First-principles data

harmonic transition-state theory on RPBE//rev-vdW-DF2 gives the reaction HfF4* + SiH3* → HfF3* + SiH3F* on Si-terminated HfSi(210) (axes b < c < a) a log10 k_fwd (s⁻¹ per site, unit coverages) at 200 °C of 3.1, a log10 k_fwd (s⁻¹ per site, unit coverages) at 300 °C of 4.8, a log10 k_fwd (s⁻¹ per site, unit coverages) at 400 °C of 6.1 and a log10 of the site-normalized backward rate constant in s⁻¹ at unit coverages, 300 °C of 8.2.